DFT results

When a (100)-oriented surface of orthorhombic BiInSe3 in Pnma, No. 62 (9.8 Å slab) is calculated with DFT-LDA (remark: doubtful: it includes the strain energy of another functional's geometry), the surface energy is 0.43 J m-2.
We ran r2SCAN+SOC on a (100)-oriented surface of tetragonal Pt2Rh5 in I4/mmm, No. 139 (5.4 Å slab) (remark: doubtful: it includes the strain energy of another functional's geometry) and found that its surface energy is 2.32 J m-2.
We ran DFT (PBEsol) on the (100) surface of HoVO4 in I41/amd (3.6 Å film) (remark: doubtful: the cells may be in different spin or electronic states, so their differences needn't come from the stated change) and found that its surface energy is 0.58 J m-2.
We ran HISS on the (101) surface of SrGa6 in P4/nbm (9.5 Å film) (remark: doubtful: it includes the strain energy of another functional's geometry) and found that its surface energy is 0.93 J m-2.
When V_O^{0} (site 5 of 8) in monoclinic ordered Hf0.25Ti0.75O2 in Cm, No. 8 (36-site supercell) is calculated with DD-RSH-CAM, the calculated widest gap in the density of states around EF is 3.194 eV and the calculated HOMO-LUMO gap is 1.675 eV.
We ran HISS on a (10-10)-oriented surface of hexagonal Br3CsMg in P63/mmc, No. 194 (19.6 Å slab) (remark: doubtful: it includes the strain energy of another functional's geometry) and found that its surface energy is 0.08 J m-2.
When orthorhombic As2B5PSb2 in Imm2, No. 44 is calculated with PET-OMat-S (machine-learned potential), the frequency of the lowest Γ-point optical mode (negative values denote imaginary frequencies) is 96.49 cm⁻¹.
We ran r2SCAN meta-GGA on orthorhombic ordered Mg0.5Cd0.5S0.5Te0.5 in Pmc21, No. 26 and found that its mean atomic volume is 28.8 A^3/atom.
When Mo_Sn in trigonal IrSn in P-3m1, No. 164 (substitution level 1/18) is calculated with r2SCAN+rVV10, the ΔE_sub is 1.40 eV.
When Sn_Ca^{0} in tetragonal Ca2CoSn8 in P4/mmm, No. 123 (33-site supercell) is calculated with HSE06 hybrid DFT, the density of electronic states g(E) within roughly 0.4 eV on either side of the Fermi level is 0.344 states/eV per atom.
We ran HSE06 hybrid DFT on a neutral La vacancy (6-fold site) in La3Rh2C2N3 in I4/mmm (50-atom cell, from the pure elements) (remark: doubtful: it includes the strain energy of another functional's geometry) and found that its E_f is 3.94 eV.
We ran DFT-LDA on triclinic Bi2HgSn2 in P-1, No. 2 and found that its density of electronic states g(E) within roughly 0.2 eV on either side of the Fermi level is 0.480 states/eV per atom.
We ran r2SCAN meta-GGA on O_i^{0} in hexagonal Ge2Rh3Zr in P63/mmc, No. 194 (36-site supercell) and found that its density of electronic states g(E) within roughly 0.4 eV on either side of the Fermi level is 0.329 states/eV per atom.
When monoclinic Be3Mg3NiO8 in C2/m, No. 12 is calculated with SCAN (remark: doubtful), the average electron effective mass is 0.92 mₑ.
We ran r2SCAN+rVV10 on V_Ga^{0} (next to 2 N) in monoclinic AlGaNP in Cm, No. 8 (36-site supercell, all Δμ = 0 relative to the elemental phases) and found that its E_f is 3.31 eV.
When Pt substituting for Ag in AgCuAsO4 in I-4 (1 in 4) is calculated with HISS, the calculated HOMO-LUMO gap is 0.000 eV, the cell spin magnetic moment is 3 μB and the highest spin moment of any atom is 0.811 μB.
We ran r2SCAN meta-GGA on monoclinic Au2Sn4Sr3 in C2/m, No. 12 and found that its mean atomic volume is 28.8 A^3/atom.
When V_H^{0} (site 1 of 2) in monoclinic BaBr2H4O2 in C2/c, No. 15 (36-site supercell, all Δμ = 0 relative to the elemental phases) is calculated with DFT (PBEsol), the E_f is 2.76 eV.
When Pt_Pd (12-fold site) in orthorhombic As2Pd7Zr in Fmmm, No. 69 (substitution level 1/21) is calculated with r2SCAN meta-GGA, the unit-cell edge length a is 5.739 Å, the lattice constant b is 5.738 Å, the unit cell dimension c is 20.05 Å, the ⟨d⟩ from the doped site to its 12 NNs is 2.844 Å and the lattice volume change on a per-atom basis is 0.072 %.
We ran r2SCAN+rVV10 on V substituting for Nb (site 2 of 5) in Nb14MoIn in P4/mmm (1 in 28) and found that its density of electronic states g(E) within roughly 0.4 eV on either side of the Fermi level is 1.048 states/eV per atom.
We ran optPBE-vdW on a neutral Ba vacancy in BaSn2F5I in Pmma (36-atom cell) (remark: doubtful: the moment doesn't fit the electron count, so bands are partly filled on this k-mesh) and found that its cell spin magnetic moment is 1.209 μB and its highest spin moment of any atom is 0.155 μB.
We ran HSE06 hybrid DFT on ScZrTiAl in P4/nmm and found that its density of electronic states g(E) within roughly 0.2 eV on either side of the Fermi level is 0.682 states/eV per atom.
When tetragonal AlHfPtRh in I-4m2, No. 119 is calculated with r2SCAN-L, the density of electronic states g(E) within roughly 0.4 eV on either side of the Fermi level is 0.347 states/eV per atom.
We ran r2SCAN meta-GGA on hexagonal Ni2RhSc3Sn3 in P-62m, No. 189 and found that its density of electronic states g(E) within roughly 0.2 eV on either side of the Fermi level is 0.372 states/eV per atom.